Computed values

Compound & Case & Theory & Remark & Result \\
\hline
SiO2 (nitrided) on SiC (4H polytype, polar planes) & C atom (bonded to 1 H at 1.11 Å and 3 Si at 1.86 to 1.90 Å; bonded to the added H; 1.1 Å into the 4H-SiC from the interface at the C face (000-1) of 4H-SiC) at interstitial H (charge 0; spin moment 1 μB; 2.1 Å into the 4H-SiC from the interface at the C face (000-1) of 4H-SiC) in a stack & PBEsol ΔSCF on HSE06 geometries & atoms' shifts narrowly missed their lab check; one small model of the interface & C 1s initial-state shift referenced to the same atom without the defect -2.03 eV; final-state contribution to the C 1s core-level shift relative to the same atom without the defect -0.02 eV \\
bare TiN (100) substrate & C atom (bonded to 2 H, O and C; one of 4 alike) of intact adsorbed Si(OEt)4, θ = 0.86 nm⁻² & r2SCAN ΔSCF on r2SCAN+rVV10 geometries & not checked against measurements & initial-state part of the C 1s shift (relative to C bonded to 2 H, O and C in gaseous Si(OEt)4, after adding the adsorbate-free surface's work function) 0.28 eV \\
Ti(0001) (clean surface) & C atom (in C6H12NSi2; bonded to 3 H and Si; C-Si 1.87 Å; one of 2 alike) of reacted SiMe3(NHSiMe3) (split into C6H12NSi2 (on Ti) and 7 × H (on Ti)), θ = 0.84 nm⁻² & r2SCAN ΔSCF on r2SCAN+rVV10 geometries & not checked against measurements; other products may be lower & initial-state part of the C 1s shift (relative to C bonded to 3 H and Si in gaseous SiMe3(NHSiMe3), after adding the adsorbate-free surface's work function) 1.13 eV \\
bare, unpassivated (-111) surface of the monoclinic polymorph of ZrO2 & C atom (bonded to H, C and 2 Co) of intact adsorbed dicobalt hexacarbonyl tert-butylacetylene, θ = 0.75 nm⁻² & r2SCAN ΔSCF on r2SCAN+rVV10 geometries & not checked against measurements; at best metastable, as a reacted form is lower & initial-state part of the C 1s shift (relative to C bonded to H, C and 2 Co in gaseous CCTBA) -0.52 eV \\
bare GaAs (110) substrate & C atom (bonded to O and 2 C; one of 2 alike) of intact adsorbed acetylacetone (enol), θ = 0.74 nm⁻² & r2SCAN ΔSCF on r2SCAN+rVV10 geometries & not checked against measurements & initial-state part of the C 1s shift (relative to C bonded to O and 2 C in gaseous Hacac, C-O 1.25 Å, C-C 1.43 to 1.50 Å) 1.67 eV \\
Ir(111) (clean surface) & C atom (bonded to 3 C) of intact adsorbed (1,5-cyclooctadiene)(ethylcyclopentadienyl)iridium, θ = 0.63 nm⁻² & r2SCAN ΔSCF on r2SCAN+rVV10 geometries & not checked against measurements; partly dissociated, with a bond stretched by over 18% & initial-state part of the C 1s shift (relative to C bonded to 3 C and Ir in gaseous Ir(EtCp)(cod), after adding the adsorbate-free surface's work function) 1.29 eV \\
bare Cu2O (111) substrate & C atom (in C2F3O2; bonded to 2 O and C) of reacted CF3COOH (split into C2F3O2 (on Cu) and H (on O)), θ = 0.81 nm⁻² & r2SCAN ΔSCF on r2SCAN+rVV10 geometries & not checked against measurements; another termination may be more stable; the surface is metastable, as it has a lower form; includes a rearrangement of the slab; other products may be lower & initial-state C 1s CLS vs. C with 2 O and one C as nearest neighbors in CF3COOH vapor -0.47 eV \\